First-principles data

We ran PBEsol on the (111) surface of Y3Al (space group Pm-3m) (8.2 Å film) and found that its density of states within about 0.2 eV of the Fermi level is 1.389 states/eV per atom.
We ran HSE06 on the (110) face of iron monosilicide (FeSi) (space group Pm-3m, No. 221) (13.5 Å film) and found that its density of states within about 0.2 eV of the Fermi level is 0.198 states/eV per atom.